formula; space group; functional; density [g/cm³]; energy above competing phases [meV/atom]; cohesive energy [eV/atom]
Mg3ZrO5; P-1; r2SCAN meta-GGA; 4.21; 62; 5.95